DFT results

amorphous Nb₀.₉₃Si₀.₀₇O₂.₄₆₅ by r²SCAN with HSE06's shift (remark: a learned potential made the glass) => calculated optical gap E_opt from Tauc extrapolation 4.15 eV
amorphous Ga₂₃Sb₃₀Te₄₇ by r²SCAN with HSE06's shift (remark: a learned potential made the glass; this method failed a lab check: Tauc gap, between like materials) => calculated optical gap E_opt from Tauc extrapolation 0.523 eV
amorphous Ta₀.₇Hf₀.₁₇Ti₀.₁₃O₂.₃₅ by r²SCAN with HSE06's shift (remark: a learned potential made the glass) => calculated optical gap E_opt from Tauc extrapolation 4.46 eV, n (λ = 633 nm) 2.110
amorphous Zr₀.₅₂Ti₀.₃₃La₀.₁₅O₁.₉₂₅ by r²SCAN with HSE06's shift (remark: a learned potential made the glass) => calculated optical gap E_opt from Tauc extrapolation 4.42 eV, n (λ = 633 nm) 2.246
amorphous Al₀.₅₃Ti₀.₃₆Si₀.₁₁O₁.₇₃₅ by r²SCAN with HSE06's shift (remark: a learned potential made the glass) => calculated optical gap E_opt from Tauc extrapolation 4.36 eV, n (λ = 633 nm) 1.922
amorphous Hf₀.₅₃La₀.₂₅Zr₀.₁₂Si₀.₁O₁.₈₇₅ by r²SCAN with HSE06's shift (remark: a learned potential made the glass) => calculated optical gap E_opt from Tauc extrapolation 5.53 eV, n (λ = 633 nm) 2.041
amorphous Al₀.₃₂P₀.₂₃Si₀.₂₃B₀.₂₂O₁.₈₄₅ by r²SCAN with HSE06's shift (remark: a learned potential made the glass) => calculated optical gap E_opt from Tauc extrapolation 7.19 eV, n (λ = 633 nm) 1.506
amorphous Al56Ca25B19 oxide by r²SCAN with HSE06's shift (remark: a learned potential made the glass) => calculated optical gap E_opt from Tauc extrapolation 5.89 eV, n (λ = 633 nm) 1.638